First-principles data

| Compound | Symmetry | System | Functional | Remark | Result | experiment |
|---|---|---|---|---|---|---|
| monoclinic Pb6S3SeTe2 | C2/m | (100)-oriented surface, 13.2-Å-thick slab | PBE | - | surface energy γ 0.2 J/m^2 | - |
| orthorhombic KNaSe | Pnma | (001)-oriented surface, 8.8-Å-thick slab | PBE | - | ionization energy 3.3 eV | - |
| tetragonal HfCo2Si | P4/mmm | - | PBEsol | without LO-TO splitting | highest phonon wavenumber at q = 0 (without LO–TO splitting) 356 1/cm | - |
| face-centered cubic Ag | - | substitutional gold impurity (AuAg), 1 out of 27 | PBE | - | substitution energy -0.2 eV | - |
| pyrite-type NiAs2 | - | neutral nickel on the arsenic site (NiAs), arsenic-rich, 24 atoms/cell | SevenNet-0 (machine-learned potential) | - | formation energy 1.6 eV | - |
| NbSnPtSe5S | - | two-dimensional (2D) nanosheet | optB88-vdW | - | theoretical energy band gap 0.0 eV | - |
| rhombohedral ordered PbS0.5Se0.5 | R-3m | neutral sulfur self-interstitial (S_{i}), pure-element reservoirs, 28-atom supercell | PET-OMAD-S (machine-learned potential) | - | formation energy 1.1 eV | - |
| cubic Cs2GeCl6 | Fm-3m | - | PET-OMat-S (machine-learned potential) | - | E_form -1.6 eV/atom | formation enthalpy -1451 kJ/mol (single crystal, 298 K) |